- InAgLaMg in F-43m, no. 216, (110) face, slab thickness = 5.1 Å: PET-MAD-S 1.6 (machine-learned potential) surface energy γ 0.77 J/m^2
- KCs2I3, (11-20)-oriented film, slab thickness ca. 10 Å, Miller indices {110} in the underlying cubic lattice, Rb substitution at the outermost Cs positions: DFT-PBEsol ⟨d_NN⟩ 3.520 Å, out-of-plane distance between the outermost atoms 8.014 Å, nearest-neighbour separation between a substitutional atom and the host film 3.554 Å
- AuPtW in P4/nmm, no. 129, (100) face, slab thickness = 4.2 Å: r2SCAN+SOC work function φ 4.85 eV
- Mg2Ga in P-62m: TM near-Fermi-level density of states (DOS, window half-width ≈ 0.4 eV) 0.335 states/eV per atom
- Sn3AlZr5 in P63/mcm, no. 193, Si at the Al position, 1 out of 4: DFT (r2SCAN) substitution energy -1.09 eV
- rhombohedral AlLaO3, Na at the La position, 1 out of 8: hybrid DFT (HSE06) (remark: doubtful: it includes the strain energy of another functional's geometry) substitution energy 10.19 eV
- D022 Al3Ti, Li at the Al position (site 1 of 2), 1 out of 27: DFT (r2SCAN) substitution energy 1.24 eV
- NiPt2Ru3 in P3m1, no. 156: DFT-PBEsol volume 13.5 Å³ per atom
- Ca4Ga2Al in R-3m, (10-11) surface, 13.1 Å film: PBEsol+D3(BJ) (remark: doubtful: it includes the strain energy of another functional's geometry) surface energy γ 1.12 J/m^2
- PdPt4Ru in P4/mmm, no. 123: DFT (r2SCAN) near-Fermi-level density of states (DOS, window half-width ≈ 0.2 eV) 1.326 states/eV per atom
- Na2K2OBr2 in I4/mmm, no. 139: DFT (LDA) E_form -1.62 eV/atom
- cementite (Fe3C) in Pnma, no. 62: hybrid DFT (HSE06) near-Fermi-level density of states (DOS, window half-width ≈ 0.4 eV) 0.369 states/eV per atom, spin polarisation near the Fermi level -22.98 %, maximum local spin moment 3.017 μB
- SnCuBa in P4/nmm, no. 129, (100) face, slab thickness = 11.7 Å: DFT (r2SCAN) work function φ 2.85 eV
- CaPS3 in C2/m, no. 12, 2D sheet, 2 monolayers: r2SCAN+D3(BJ) VBM depth below vacuum 7.14 eV
- ZrHfCN in P3m1, no. 156, neutral Hf on the Zr site (site 2 of 3), calculated in a cell of 36 atoms: DFT (r2SCAN) mean radial shift ⟨Δr⟩ of the defect's first neighbours (negative if inward) -0.020 Å, largest displacement of a host atom 0.024 Å
- AgFrF5 in C2/m, no. 12, (100) face, slab thickness = 13.3 Å: HISS (remark: doubtful: it includes the strain energy of another functional's geometry) surface energy γ 0.08 J/m^2
- Pb3Zn2S2Te3 in Cm, (010) surface, 4.1 Å film: DFT-PBEsol calculated band gap 1.68 eV
- NbTaMg4O9 in P3c1, no. 158: DFT (r2SCAN) (remark: doubtful) reciprocal of the direction-averaged inverse hole effective mass 1.328 m_e
- stannite Cu2HgSiTe4 in I-42m, Sb substituting for Te, 1 in 16: r2SCAN+SOC (remark: doubtful: it includes the strain energy of another functional's geometry) substitution energy 0.68 eV
- Nb5Si2P in Fmmm, neutral Nb vacancy (4-fold site), 32-atom cell: DFT (r2SCAN) mean radial shift ⟨Δr⟩ of the defect's first neighbours (negative if inward) -0.189 Å, largest displacement of a host atom 0.192 Å
- Bi3SbS2Te4 in Pm, sheet, 1 layer: DFT (LDA) (remark: doubtful) electron affinity 4.80 eV
- Bi2Pd6Sr3Sb in P-3m1, no. 164, neutral Sb on the Bi site, calculated in a cell of 36 atoms: hybrid DFT (HSE06) near-Fermi-level density of states (DOS, window half-width ≈ 0.4 eV) 0.270 states/eV per atom
- NbTaP2 in Pc, no. 7, (010) face, slab thickness = 9.4 Å: hybrid DFT (HSE06) electron affinity 3.86 eV
- Cd4Mg2TeSe5 in P1, no. 1: DFT (r2SCAN) E_form -0.93 eV/atom
- Pt2MgSi2 in C2/m, no. 12: DFT-PBEsol E_form -0.73 eV/atom
- Al6As5Sb in C222, no. 21, neutral Sb on the Al site (next to 4 As), 24-atom supercell, referenced to the pure elements: DFT (r2SCAN) formation enthalpy 2.95 eV
- Sn4Ge4SSe7 in Pm, neutral Ge vacancy (site 3 of 3), 32-atom cell, from the pure elements: rev-vdW-DF2 (remark: doubtful: it includes the strain energy of another functional's geometry) formation enthalpy 1.53 eV
- Al2CoFe in Fm-3m, no. 225, (110) face, slab thickness = 10.0 Å: EAM (force field) surface energy γ 1.32 J/m^2
- Rb2TeCl4Br2 in I4/mmm, no. 139: r2SCAN+SOC volume 32.3 Å³ per atom
- Sn4S3Se5 in P3m1, no. 156, As at the Se position (site 2 of 5), 1 out of 15: TASK (remark: doubtful: the moment doesn't fit the electron count, so bands are partly filled on this k-mesh) calculated widest DOS gap near the Fermi level E_F 0.825 eV, calculated energy gap between occupied and unoccupied states 0.000 eV
- PtIr3Eu2 in R-3m, no. 166: MACE-MPA-0 (machine-learned potential) bulk modulus 164 GPa
- Sn3SeTe2 in P-3m1, no. 164, (11-20) face, slab thickness = 8.7 Å: hybrid DFT (HSE06) electron affinity 3.75 eV